compound	symmetry	method	remark	free-carrier plasma energy in the ab plane [eV]
Nb2Zn	I4/mmm, no. 139	DFT-PBEsol	doubtful	3.518
ZrZnCu	P-6m2, no. 187	DFT-PBEsol	doubtful	3.042
Ta3In	P4/mmm, no. 123	DFT-PBEsol	doubtful	4.088
TiPtAuZn	I-4m2, no. 119	DFT-r2SCAN	doubtful	4.994